First-principles data

C4Cl4S3 (P-1) / r2SCAN+D3(BJ) / lowest optical phonon frequency at Γ (imaginary shown as negative): 40.44 1/cm
Ga2BPAs2 (Imm2) / TASK / directionally averaged hole effective mass (harmonic mean): 0.200 mₑ
RbAg3S2 (C2/m) / r2SCAN meta-GGA / formation energy from the elements: -0.50 eV/atom
ordered SrAgP0.5Sb0.5 (P-6m2) / HSE12 / lowest optical phonon frequency at Γ (imaginary shown as negative): 46.36 1/cm
ordered Rb0.5K0.5HI2 (I4) / HSE06 hybrid DFT / relative energy vs. the I422 ordering with 100% heteroatomic pairs: -1.264 meV/atom
TaCu (R-3m) / ADP (force field) (remark: doubtful: it relaxed to a cell whose proportions differ from the given one's by over 8%) / G_VRH: 60.88 GPa / Young's modulus (Voigt–Reuss–Hill average): 165.6 GPa / energy relative to the CsCl-type phase: 147.4 meV/atom / Hill-averaged Poisson ratio: 0.360 / polycrystalline P-wave velocity: 4.684 km/s / polycrystalline transverse sound velocity: 2.193 km/s
HfC12 (Fm-3m) / DFT (PBEsol) / average DOS within approximately ±0.4 eV of the Fermi level: 0.396 states/eV per atom
Cs2CuAuCl2Br4 (I4/mmm), -3% uniaxial strain along [100] / MACE-MPA-0 (machine-learned potential) / strain energy: 1.022 meV/atom / σ (uniaxial, tension positive): -0.323 GPa
LuScSi2 (Amm2) / HSEsol / calculated E_gap: 0.00 eV
Sc3HfCd4 (P4/mmm) / HSE06 hybrid DFT / lowest optical phonon frequency at Γ (imaginary shown as negative): 64.86 1/cm
ordered In0.5Ga0.5Bi (P3m1) / DFT (PBEsol) (remark: without LO-TO splitting) / maximum zone-center phonon frequency (no LO-TO splitting): 174 1/cm
VSe5 (Cmcm), spins ferromagnetic / vdW-DF-cx / spin polarisation of the electronic states near the Fermi level: 56.12 % / largest local magnetic moment (spin contribution): 1.196 μB
LaLiCu2Ni2 (P-3m1) / r2SCAN meta-GGA / cell parameter a: 4.047 Å / cell parameter along the c axis: 6.640 Å / ρ: 6.883 g/cm^3 / mean nearest-neighbour distance: 2.509 Å / smallest first-neighbour distance of lanthanum: 2.990 Å / maximum first-shell bond length around lanthanum: 3.320 Å
H2TeNF5 (P2_1) / DFT-LDA / calculated minimum direct band gap: 1.882 eV
C5H4N2O3S2 (P-1), -2.4% isotropic strain within the (001) plane / rVV10 / strain energy: 1.745 meV/atom / ⟨σ∥⟩ (tension positive): -1.109 GPa
Sr2MnO3 (C2/c), +1% isotropic strain within the (001) plane / DFT (PBEsol) (remark: not the ground state) / largest local magnetic moment (spin contribution): 4.109 μB / strain energy: 1.163 meV/atom / ⟨σ∥⟩ (tension positive): 1.380 GPa
Ga2AlN2P (Imm2), +0.5% biaxial strain in the (010) plane / DFT-LDA / mean atomic volume: 13.7 Å3/atom
Nb3Ta2Mo4 (P-3m1) / HSE06 hybrid DFT / formation energy from the elements: -0.17 eV/atom
Li5CuO2Te (P4/mmm) / DFT (PBEsol) / mean atomic volume: 14.3 Å3/atom
Mn2CoPt (P4/mmm) / OFR2 (remark: doubtful: it includes the strain energy of another functional's geometry) / formation energy from the elements: -0.23 eV/atom
Pd4Cu2InGa (I4/mmm) / r2SCAN meta-GGA / optical reflectivity at a wavelength of 589 nm: 60.81 % / RI at 589 nm: 2.537 / extinction coefficient κ (λ = 589 nm): 3.658 / extinction coefficient κ (λ = 193 nm): 1.681
Ni3Al (Cmmm) / HSE06 hybrid DFT / formation energy from the elements: -0.30 eV/atom; vs experiment: Ni3Al (L1_2, Pm-3m): formation enthalpy = -37.5 kcal/mol, or -0.407 eV/atom
CdZn3Se3Te (Imm2) / HSE06 hybrid DFT / ρ: 5.380 g/cm^3 / mean nearest-neighbour distance: 2.525 Å / cell parameter a: 8.369 Å / unit-cell parameter b: 8.389 Å / cell parameter along the c axis: 11.84 Å
ordered Al0.5In2.5Zr2 (P4/mmm) / DFT (PBEsol) / average DOS within approximately ±0.2 eV of the Fermi level: 0.589 states/eV per atom